DFT results

* Cl6 Mn1 Pb1 Tl2 (P-1): HSE06 calculated minimum direct band gap 4.15 eV, calculated electronic band gap E_g with SOC included 3.72 eV
* Ga1 Rh2 Sc6 (Immm): r2SCAN reflectance at 450 nm 48 %, reflectance at 550 nm 53 %, reflectance at 633 nm 55 %, reflectance at 650 nm 55 %
* Br4 Os1 Y4 (C2/c): r2SCAN+rVV10 density of states effective mass for electrons 7.2 m_e, effective density of states at the conduction band edge at room temperature 4.9e+20 cm^-3, energy separation between the two lowest conduction bands 0.00 eV, m_h* 2.3 m_e, density of states effective mass of holes 6.0 m_e, effective density of states in the valence band at room temperature 3.7e+20 cm^-3
* KNi(SO4)2 (P-3): r2SCAN+U heat of formation -1.58 eV atom⁻¹
* Ge3 La3 Pd2 (Cmcm): r2SCAN unscreened intraband plasma energy 2.06 eV, lowest bare plasma energy over all polarisations 1.23 eV, ħω of the lowest plasmon 13.34 eV, solar absorptance of an opaque sample 52 %, visible light transmittance of a 10 nm film 31 %, spectral extent of optical hyperbolicity 0.00 eV
* Ba2 Ge1 Pd6 Zn1 (C2/m): r2SCAN ħω_p 2.81 eV, Fermi-surface rms average of v_F 4.76 ×10⁵ m/s, bulk resistivity × electron mean free path 31.3 ×10⁻¹⁶ Ω m², lowest plasma frequency ω_p 2.42 eV, largest principal plasma frequency 3.06 eV, ρλ product along the best axis 26.2 ×10⁻¹⁶ Ω m²
* TiNbPd4 (Pmmm): r2SCAN ħω_p 4.70 eV, Fermi-surface rms average of v_F 4.39 ×10⁵ m/s, bulk resistivity × electron mean free path 10.5 ×10⁻¹⁶ Ω m², lowest plasma frequency ω_p 3.25 eV, largest principal plasma frequency 5.29 eV, ρλ product along the best axis 8.18 ×10⁻¹⁶ Ω m²
* In1 Pd6 Y1 (P4/mmm): r2SCAN interband ε_2 averaged over 800–2500 nm 31
* Ca1 Cu6 Sn6 (Immm): r2SCAN density of states at the Fermi level 0.30 per eV per atom
* C5H4IN2O2Rh (P21/c): r2SCAN+rVV10 heat of formation -0.25 eV atom⁻¹
* PdTe (R3m): r2SCAN Pd 4d partial density of states at the Fermi level per eV per Pd atom 0.29, Te 5s partial density of states at the Fermi level per eV per Te atom 0.035, Te 5p partial density of states at the Fermi level per eV per Te atom 0.48
* Ca1 Co1 In4 (Pmma): r2SCAN stiffness coefficient c44 45.8 GPa, stiffness coefficient c55 38.5 GPa, stiffness coefficient c66 45.5 GPa
* Cu1 Fe3 (Cmmm): r2SCAN mean Bader effective charge Q_B of Fe 0.07 e, mean Bader effective charge Q_B of Cu -0.21 e
* SrCaAuSn (F-43m): r2SCAN number of 5d electrons per gold atom in filled states 9.9, occupied Au 5d band center relative to the Fermi level -3.96 eV, number of 5s electrons per tin atom in filled states 1.7, occupied Sn 5s band center relative to the Fermi level -6.83 eV, number of 5p electrons per tin atom in filled states 4.0, occupied Sn 5p band center relative to the Fermi level -1.19 eV
* Br7 In3 Pa1 (Cm): r2SCAN+rVV10 local magnetic moment on Pa 0.96 Bohr magnetons
* Ga1 Ge1 Ni2 (P21): r2SCAN reflectance at 450 nm 48 %, reflectance at 550 nm 54 %, reflectance at 633 nm 57 %, reflectance at 650 nm 58 %